DFT results

Q: What does r2SCAN+rVV10 give for CrGeOS in Amm2, no. 38 (remark: metallic, and in good metals electrons carry most of the heat)?
A: The Pugh ratio (K/G) is 2.77, the speed of longitudinal sound waves is 3.97 km/s, the shear sound velocity is 1.96 km/s, the mean sound velocity vm is 2.20 km/s, the Debye temperature is 260 K and the lower limit of lattice thermal conductivity is 0.69 W/(m·K).

Task: estimate the r2SCAN+U shifted to the HSE06 gap result for RaMn2F6 in P-31m, no. 162.
Answer: long-wavelength refractive index 1.47, electronic contribution to the dielectric constant 2.17, refractive index n (λ = 589 nm) 1.48, long-wavelength birefringence 0.003, birefringence at 589 nm 0.003 and Abbe number (νd) 77

Task: estimate the HSE06 result for η-diiron carbide.
Answer: calculated energy gap 0.00 eV

Task: estimate the r2SCAN result for Co6NiP4 in P-6m2, no. 187.
Answer: ⟨V_Bader⟩(Co) 9.5 Å^3, ⟨V_Bader⟩(Ni) 10.8 Å^3 and ⟨V_Bader⟩(P) 12.5 Å^3

Task: estimate the r2SCAN+U+rVV10 result for Tl6MnI8 in P-31m.
Answer: closest Mn–I contact distance 2.95 Å and closest Tl–I contact distance 3.41 Å

Task: estimate the r2SCAN+rVV10 shifted to the HSE06 gap result for CsAuI6 in P-1, no. 2.
Answer: refractive index at 589 nm for light polarized at 17° to b 2.94, refractive index at 589 nm at 8° to the c axis 3.88 and n(589 nm) at 31° from the a axis 3.86

Q: What does r2SCAN give for AlSnO3 in P-31m, no. 162?
A: The DOS effective mass md* of the conduction band is 0.38 m0, the 300 K effective density of conduction-band states NC is 5.8e+18 per cm³, the splitting between the lowest and second-lowest conduction bands is 2.91 eV, the hole effective mass is 0.64 m0, the density-of-states mass md* for holes is 0.95 m0 and the effective density of states in the valence band at 300 K is 2.3e+19 per cm³.

Q: What does r2SCAN+rVV10 give for BaPb2Sb2 in R-3m, no. 166?
A: The R at λ = 450 nm is 58 %, the R at λ = 550 nm is 52 %, the R at λ = 633 nm is 49 % and the R at λ = 650 nm is 48 %.

Q: What does r2SCAN+rVV10 give for Tl2Y2US6 in C2/m, no. 12?
A: The hole effective mass along [010] is 19 m0 and the mh at 6° to [100] is 30 m0.

Q: What does r2SCAN+U give for CuCoRhF6 in Pc?
A: The DOS(EF) is 0.39 per eV per atom.

Task: estimate the r2SCAN+rVV10 result for TlHIBr in R3m, no. 160.
Answer: ⟨V_Bader⟩(Tl) 34.7 Å^3, ⟨V_Bader⟩(H) 4.8 Å^3, ⟨V_Bader⟩(I) 53.9 Å^3 and ⟨V_Bader⟩(Br) 40.7 Å^3

Task: estimate the r2SCAN result for V3Mo2Rh in P4/mmm, no. 123.
Answer: plasma frequency 3.80 eV, Fermi-surface rms average of vF 3.28 ×10⁵ m/s, ρλ 13.1 ×10⁻¹⁶ Ω m², lowest Drude plasma frequency 3.35 eV, highest plasma frequency ωp in any direction 4.00 eV and best-axis ρλ 11.8 ×10⁻¹⁶ Ω m²

Q: What does r2SCAN+U give for Sr3Co2RhO9 in C2, no. 5?
A: The average Sr Bader charge is 1.64 e, the average Co Bader charge is 1.73 e, the average Rh Bader charge is 1.95 e and the average O Bader charge is -1.15 e.

Q: What does r2SCAN give for Ti2CuZn8 in C2/m, no. 12?
A: The occupation n_3d per Ti atom is 3.3, the Ti 3d-band center vs. EF (occupied states) is -1.55 eV, the occupation n_3d per Cu atom is 9.8, the Cu 3d-band center vs. EF (occupied states) is -3.39 eV, the occupation n_3d per Zn atom is 10 and the Zn 3d-band center vs. EF (occupied states) is -7.70 eV.

Q: What does r2SCAN give for Y8Rh5C12 in C2/m, no. 12?
A: The plasma frequency is 2.27 eV, the Fermi-surface rms average of vF is 3.92 ×10⁵ m/s, the ρλ is 39.9 ×10⁻¹⁶ Ω m², the lowest Drude plasma frequency is 1.50 eV, the highest plasma frequency ωp in any direction is 2.82 eV and the best-axis ρλ is 27.2 ×10⁻¹⁶ Ω m².

Task: estimate the r2SCAN shifted to the HSE06 gap result for Gd4Zr3O12 in P1, no. 1.
Answer: long-wavelength refractive index 2.03, electronic contribution to the dielectric constant 4.11, refractive index n (λ = 589 nm) 2.06, long-wavelength birefringence 0.041, birefringence at 589 nm 0.044 and Abbe number (νd) 43

Task: estimate the r2SCAN result for NaIF4 in I4/mcm, no. 140.
Answer: closest I–F contact distance 2.05 Å and closest Na–F contact distance 2.51 Å

Task: estimate the r2SCAN result for LaRhPdP2 in P4/nmm, no. 129.
Answer: ρ × λ (worst axis) 40.5 ×10⁻¹⁶ Ω m²

Q: What does r2SCAN give for K3SeBrF6 in P4/mbm, no. 127?
A: The mh* (ab plane) is 29 m0 and the hole effective mass along the c axis is 6.5 m0.

Task: estimate the r2SCAN result for HfGeSi in Cmcm, no. 63.
Answer: heat of formation -0.51 eV/atom

Q: What does r2SCAN give for Sr2RuGaN in P4/mmm, no. 123?
A: The R at λ = 450 nm is 64 %, the R at λ = 550 nm is 68 %, the R at λ = 633 nm is 66 % and the R at λ = 650 nm is 66 %.

Task: estimate the r2SCAN+rVV10 result for K2CeHo2S6 in C2/m, no. 12.
Answer: average K Bader charge 0.82 e, average Ce Bader charge 1.97 e, average Ho Bader charge 1.96 e and average S Bader charge -1.26 e

Q: What does r2SCAN give for Ag4SeF3 in I4/mmm?
A: The plasma frequency is 2.62 eV, the Fermi-surface rms average of vF is 2.89 ×10⁵ m/s, the ρλ is 22.2 ×10⁻¹⁶ Ω m², the lowest Drude plasma frequency is 1.79 eV, the highest plasma frequency ωp in any direction is 2.95 eV and the best-axis ρλ is 17.8 ×10⁻¹⁶ Ω m².

Q: What does r2SCAN give for MnFe in Pmmn, no. 59?
A: The absorption cross section per unit volume of a small sphere in water from 400 to 700 nm is 11 μm²/μm³ and the absorption cross section per unit volume of a small sphere in water from 700 to 1350 nm is 3.1 μm²/μm³.

Task: estimate the r2SCAN result for La2NiAu3Ge4 in P-4m2, no. 115.
Answer: DOS(EF) 0.45 per eV per atom

Q: What does r2SCAN+U shifted to the HSE06 gap give for BaUNbO6 in P-31c, no. 163?
A: The photon energy hν at the 1 per micron onset of direct absorption is 4.86 eV, the calculated optical absorption onset relative to Eg is 1.56 eV, the photon energy hν at the 10 per micron onset of direct absorption is 5.31 eV, the coefficient of direct absorption for 589 nm light is 0.00 per μm and the ideal solar cell efficiency for a 0.5 μm thick absorber with direct absorption only is 0.2 %.

Task: estimate the r2SCAN result for Nb6OsPt in Pm-3.
Answer: absorption cross section per unit volume of a small sphere in water from 400 to 700 nm 9.8 μm²/μm³ and absorption cross section per unit volume of a small sphere in water from 700 to 1350 nm 2.7 μm²/μm³

Q: What does r2SCAN+U give for Ca3CeMn4O12 in Pm, no. 6?
A: The magnetization M is 0.70 μB/atom.

Task: estimate the r2SCAN+rVV10 result for K4Ce3MnSe8 in R-3m, no. 166.
Answer: DOS(EF) 0.89 per eV per atom

Task: estimate the r2SCAN result for CaMg2Au2Ga2 in R-3m, no. 166.
Answer: interband ε2 at 0.5 eV 38, interband ε2 at 0.75 eV 45, interband ε2 at 1 eV 32, interband ε2 at 1.25 eV 22, interband ε2 at 1.5 eV 14 and interband ε2 at 2 eV 6.1

Task: estimate the r2SCAN result for Zr4Co4Si7 in I4/mmm, no. 139.
Answer: R at λ = 450 nm 45 %, R at λ = 550 nm 45 %, R at λ = 633 nm 46 % and R at λ = 650 nm 47 %

Task: estimate the HSE06 result for K2PdBr2Cl2 in Cmmm, no. 65.
Answer: calculated energy gap 2.52 eV